Within HSE06@PBE, a (110) slab of hawleyite (cadmium(II) sulfide) (12.6 Å film) is found to have a computed band gap of 2.33 eV. In experiments on bulk CdS (sphalerite, F-43m), the band gap is 2.4 eV.